Simulation summary

formula & symmetry & method & formation energy [eV/atom] \\
\hline
Fe$_{10}$Li$_9$S$_8$Se$_{12}$Zn & I$\bar{4}$ & r²SCAN+rVV10 & -0.8 \\
ordered ScSn$_{0.5}$Si$_{0.5}$Se$_3$ & P$\bar{1}$ & r²SCAN+rVV10 & -1.2 \\
GeOZr & Cmcm & r²SCAN & -1.9 \\
CCu$_3$LaO$_5$ & C2/m & r²SCAN+rVV10 & -1.6 \\